According to r²SCAN, orthorhombic InAl4As4Sb [Imm2] (remark: without LO-TO splitting) has a highest zone-center phonon frequency of 373 cm⁻¹. At the SG4 level, tetragonal MgCd2HgTe4 (magnesium cadmium mercury telluride) [P-42m] (under 2 GPa pressure) (remark: without LO-TO splitting) shows a highest zone-center phonon frequency of 268 cm⁻¹. At the GGA-PBEsol level, tetragonal Cs2CuAuCl6 (cesium copper gold chloride) [I4/mmm] (remark: without LO-TO splitting) shows a highest zone-center phonon frequency of 372 cm⁻¹. According to r²SCAN, rhombohedral Hg4SSe3 [R-3m] (remark: without LO-TO splitting) has a highest zone-center phonon frequency of 184 cm⁻¹. At the HSE level, rhombohedral CrAlCl6 (chromium aluminum chloride) [R-3] (remark: without LO-TO splitting) shows a highest zone-center phonon frequency of 340 cm⁻¹. At the MACE-MPA-0 (machine-learned potential) level, monoclinic Hg4S2SeTe [Cm] (in the Cd4S2SeTe lattice) (remark: without LO-TO splitting) shows a highest zone-center phonon frequency of 233 cm⁻¹. At the r²SCAN level, LaYMn2Rh2P4 [C222] (remark: without LO-TO splitting) shows a highest zone-center phonon frequency of 432 cm⁻¹. According to PET-OMat-S (machine-learned potential), tetragonal intermetallic Mn3MoRu2 [P4/mmm] (remark: without LO-TO splitting) has a highest zone-center phonon frequency of 261 cm⁻¹. At the BEEF-vdW level, orthorhombic intermetallic SrCu [Cmcm] (remark: without LO-TO splitting) shows a highest zone-center phonon frequency of 122 cm⁻¹. According to GGA-PBEsol, tetragonal Sr2IrCuC (strontium iridium copper carbide) [P4/mmm] (remark: without LO-TO splitting) has a highest zone-center phonon frequency of 778 cm⁻¹. According to MACE-MPA-0 (machine-learned potential), LaCu2Zn2B [P4/mmm] (remark: without LO-TO splitting) has a highest zone-center phonon frequency of 423 cm⁻¹. At the SevenNet-l3i5 (machine-learned potential) level, B19 MoPt (biaxial ε∥ = -0.8%, (010) plane) (remark: without LO-TO splitting) shows a highest zone-center phonon frequency of 196 cm⁻¹. According to GGA-PBEsol, rhombohedral RbYS2 (rubidium yttrium sulfide) [R-3m] (remark: without LO-TO splitting) has a highest zone-center phonon frequency of 269 cm⁻¹. According to LDA, CuAgIn2S4 [I-4] (remark: without LO-TO splitting) has a highest zone-center phonon frequency of 329 cm⁻¹. At the r²SCAN level, ilmenite-type MnNiO3 (remark: without LO-TO splitting) shows a highest zone-center phonon frequency of 665 cm⁻¹. According to HSE, Ba2Ca2SiGeO8 [Pm] (remark: without LO-TO splitting) has a highest zone-center phonon frequency of 929 cm⁻¹.